{"compound": "Co4NiPt", "space_group": "C2, No. 5", "method": "DFT-r2SCAN", "bulk modulus [GPa]": 225}
{"compound": "Mn2Co2Ni2SnGe", "space_group": "R-3m", "method": "DFT-r2SCAN", "bulk modulus [GPa]": 157}